r2SCAN predicts that Mn₃B₄ in No. 71 has a ΔE = E(FM) − E(lowest order, noncollinear included) of 0.0 meV per magnetic atom.
r2SCAN predicts that YMnGe in No. 62 has a ΔE = E(FM) − E(lowest order, noncollinear included) of 75 meV per magnetic atom.
r2SCAN predicts that Pb4Ru4O13 in F-43m has a ΔE = E(FM) − E(lowest order, noncollinear included) of 131 meV per magnetic atom.